DFT results

Compound, Functional, Remark, Result
"amorphous SiO2/largely crystalline HfO2 stack with an Ta–W oxide layer (50% Ta, 50% W) at a total cation areal density of 3.6×10¹⁴ cm⁻²", r²SCAN with HSE06's opening, a learned potential made the glass; this method failed its lab check, computed energy gap of the slab 4.103 eV
bilayer with MoxW1−xTe2 (x = 0.75) on top of indium monoselenide, HSE06 with r²SCAN's spin-orbit shift, -, computed Eg(InSe) 2.388 eV; computed Eg(Mo0.75W0.25Te2) 1.328 eV
rhombohedral aluminum fluoride (0001) with a cubic TiIr3(111) overlayer, r²SCAN+rVV10 with HSE06 band edges, this method failed a lab check: a barrier's change between two metals on one substrate, electron Schottky barrier 3.84 eV; hole Schottky barrier 6.91 eV
tungsten disilicide (110) contact to 1L bismuth oxychloride, r²SCAN+rVV10 with HSE06 band edges, "the sheet didn't stay whole; this method failed a lab check: a barrier's change between two contacts, against spectra", hole Schottky barrier 3.979 eV
1L tungsten diselenide–a-YO1.09N0.27 interface, DFT-r2SCAN, a learned potential made the glass; this method failed its lab check, gate dielectric density 4.859 g/cm³; high-frequency dielectric constant of the insulator 4.306
β-PbF2(110)/cubic potassium zinc fluoride (110) interface, r²SCAN+rVV10 with HSE06 band edges, -, valence band discontinuity ΔEv (positive if higher in PbF2) 0.49 eV
gold(111) on zirconium silicate (101), r²SCAN+rVV10 with HSE06 band edges, -, electron Schottky barrier 3.74 eV
junction between lanthanum scandate and LaScxLu1−xO3 (x = 0.75) grown on LaScO3(001), a dielectric-dependent hybrid + spin-orbit coupling, -, valence band discontinuity ΔEv (positive if higher in LaScO3) -0.285 eV; computed Eg(LaScO3) 6.168 eV; computed Eg(LaSc0.75Lu0.25O3) 6.027 eV
SiGe(110) contacted by trimolybdenum silicide, r²SCAN with HSE06 band edges, -, electron Schottky barrier 0.70 eV; hole Schottky barrier 0.34 eV
Sb on amorphous ZrO2, DFT-r2SCAN, a learned potential made the glass, workfunction of the detached gate metal 4.338 eV; unrelaxed work of adhesion 0.275 J m⁻²
Hf3Si2 on diamond(111), r²SCAN with HSE06 band edges, this method failed its lab check, electron Schottky barrier 4.03 eV; hole Schottky barrier 1.27 eV
N-terminated diamond(100) contacted by cobalt disilicide, DFT-r2SCAN, -, specific interfacial energy 3.12 J m⁻²